First-principles data

ThSi2PoO8 (#119) | r2SCAN meta-GGA | ρ: 6.67 g cm⁻³ | energy above the convex hull of competing phases: 30 meV/atom | E_coh: 6.16 eV/atom
Th5Pb4 (#193), (10-10) surface | r2SCAN meta-GGA | H2 adsorption energy ΔE_ads in the molecular state from r2SCAN: -0.20 eV